Computed values

hexagonal niobium(IV) telluride (NbTe$_2$) (space group P6$_3$/mmc) by r²SCAN+rVV10 -> L* 68, a* coordinate in CIELAB color space -1, b* (CIELAB color) 1, C* (CIELAB color) 2